When the O-covered Co–Cu–Co(0001) surface under a strain of +2% is calculated with the mean of r²SCAN and BEEF-vdW, the ΔE_ads(O, θ = 1/4 ML) is -2.95 eV, the wavenumber of the perpendicular mode of adsorbed O at 1/4 ML is 457 cm⁻¹ and the surface–subsurface layer swap energy with adsorbed O is 0.34 eV per atom.
We ran the mean of r²SCAN and BEEF-vdW on oxygen on a monolayer of Ir on Ir on Ag(111) at -4.2% strain and found that its ΔE_ads(O, θ = 1/4 ML) is -1.86 eV and its surface–subsurface layer swap energy with adsorbed O is 0.00 eV per atom.
We ran DFT (r2SCAN) on a Σ = 5 (310) boundary in rhodium containing oxygen in interstitial void 1 and found that its excess free volume is 0.580 Å and its specific grain boundary resistance is 0.465 fΩ m².
When a Σ7(123) grain boundary in Mo with P at interstitial site 1 is calculated with r²SCAN (CP2K, on a learned potential's structure, mesh ang: 28, transmission mesh ang: 130), the specific grain boundary resistance is 0.992 fΩ m².
We ran r²SCAN (CP2K, on a learned potential's structure, mesh ang: 28, transmission mesh ang: 130) on the Σ = 27 (115) copper grain boundary and found that its specific grain boundary resistance is 0.082 fΩ m².
We ran the mean of r²SCAN and BEEF-vdW on O_ads on Pt/Pd(111) capped with one monolayer of Mo and found that its ΔE_ads(O, θ = 1/4 ML) is -4.20 eV, its adsorption energy E_ads of the O added between 1/4 and 1/2 ML is -4.19 eV and its surface–subsurface layer swap energy with adsorbed O is 1.2 eV per atom.
We ran HSE06 (VASP, unrelaxed, k points: 2) on the Al_Ge substitutional defect with 3 Ti, 2 Ge and 1 Si nearest neighbors at site 2 in plane 1 of Si0.5Ge0.5/a-Ti0.50(Si,Ge)0.50 interface sample 10 and found that its energy change on segregation from the bulk is -0.47 eV and its change in n-type Schottky barrier height is 0.139 eV.
When Sb at film void site 3 (neighbors Ti ×2, Si ×8) in a-Ti0.50Si0.50/Si contact stack sample #6 is calculated with HSE06 + SOC, the energy change on segregation from the bulk is 1.04 eV and the change in n-type Schottky barrier height is 0.130 eV.
When Si migration along the Si⁰-Si²⁺-O path at a thick Si(001)/SiO2 interface under -3.0% strain (model A, entry 18, Si-Si bond length 2.41 Å, Si-O-Si bond angle 135°) is calculated with HSE06 (CP2K, on relaxed structures, arrangements: 3, force limit: 0.02), the energy after the jump minus energy before is 0.250 eV.
We ran DFT (r2SCAN) on a Σ17(410) grain boundary in Cu with C in hole 2 and C for its roomy atom and found that its segregation energy per point defect is -1.21 eV, its interfacial energy of the grain boundary is -0.49 J m⁻² and its excess free volume is 1.07 Å.
When the Σ19(116) Mo GB (variant 2) with V_Mo (loose site) + V_Mo (tight site) is calculated with DFT (r2SCAN), the segregation energy per point defect is -3.08 eV, the interfacial energy of the grain boundary is 2.168 J m⁻², the excess free volume is 0.313 Å and the specific grain boundary resistance is 0.835 fΩ m².
When the B-doped a-Ti0.50Si0.50/Si contact (sample 26, dopant on Si site 1 in plane 4, with 4 Si neighbors) is calculated with DFT (r2SCAN), the excess volume introduced by the dopant is -11.7 Å^3, the residual energy (dopant removed) is 0.0025 eV and the abs(ΔV) remaining after removal of the dopant is 0.18 Å^3.
We ran HSE06 (VASP, free layers: 2, layers: 4) on O on the Pt(111)-supported Rh monolayer with an interlayer of Os (slab strained by +2%) and found that its ΔE_ads(O, θ = 1/4 ML) is -1.74 eV, its adsorption energy E_ads of the O added between 1/4 and 1/2 ML is -1.38 eV and its adsorption-induced work-function shift ΔΦ at θ = 1/4 ML is 1.13 eV.
We ran r²SCAN (our DFT code, free layers: 2, k points: 12, layers: 4) on O/Re(1 ML)/Mo(110) (ε = +1%) and found that its energy of adsorption of additional oxygen from 1/2 up to 1 monolayer coverage is -2.98 eV.
When the Cu Σ5(100) twist GB with S substituted at the tight site is calculated with r²SCAN (CP2K, on a learned potential's structure, mesh ang: 28, transmission mesh ang: 130), the specific grain boundary resistance is 0.622 fΩ m².
When O migration along the Si⁰-Si¹⁺-O path at the Si(111)/SiO2 interface (model E, entry 21: Si-Si bond length 2.38 Å, Si-O-Si bond angle 127°) under -1.5% strain in the +1 charge state is calculated with r²SCAN (VASP, relaxed, arrangements: 3), the energy after the jump minus energy before is 5.32 eV.